Computed values

According to PET-OMat-S (machine-learned potential), Ti4NiGaN2 (space group P-6m2) (-1% uniaxial strain along [1-100]) has an energy relative to the unstrained cell of 0.960 meV/atom and a uniaxial stress, positive in tension of -2.388 GPa.